Calculated properties

Within GAM, tetragonal Al4CuNiPtCo (space group I4mm) (remark: doubtful: it includes the strain energy of another functional's geometry) is found to have an energy of mixing ΔE_mix (reference states: Co2NiCuAl4 and Pt2NiCuAl4, both in space group P4mm) of 2.861 meV atom⁻¹.